First-principles data

According to ωB97X-D3(BJ), gaseous SiH3Br⁺ (doublet, cation of: bromosilane) has a ∠(H–Si–H)_max of 119 °.
At the ωB97X-D3(BJ) level, gaseous SiH3(CF3)⁻ (doublet, anion of: (trifluoromethyl)silane) (remark: the ion is at best metastable) shows a ∠(H–Si–H)_max of 107 °.